compound & space group & case & functional & Drude plasma frequency [eV] \\
\hline
Ca2Ni7P4 & Pmn21 & - & r²SCAN, from the optical spectrum & 1.97 \\
VNb$_8$ & I4/mmm & - & r²SCAN, from the optical spectrum & 4.17 \\
Nb$_5$Si$_3$B & P6$_3$/mcm & - & r²SCAN, from the optical spectrum & 3.52 \\
TiHfN$_2$ & P4/mmm & - & r²SCAN+rVV10, from the optical spectrum & 7.96 \\
Hf5Ge3 & P63/mcm & - & r²SCAN, from the optical spectrum & 3.10 \\
InHg$_8$ & I4/mmm & - & r²SCAN, from the optical spectrum & 6.85 \\
Mg3Pd4Bi & R-3m & wavelength: 633, thickness: 10 & PBEsol, from the optical spectrum & 4.90 \\
Pd$_5$SbP & P4/mmm & - & r²SCAN, from the optical spectrum & 4.72 \\
Y$_3$CaSe$_4$ & I4/mmm & - & r²SCAN+rVV10, from the optical spectrum & 4.97 \\
AlMg$_3$La$_4$ & R-3m & - & r²SCAN, from the optical spectrum & 2.48 \\
Sn$_3$Sr$_5$ & P6$_3$/mcm & wavelength: 633, thickness: 10 & r²SCAN, from the optical spectrum & 1.02 \\
NiY$_2$Ge$_6$ & Cmce & wavelength: 633, thickness: 10 & r²SCAN, from the optical spectrum & 2.35 \\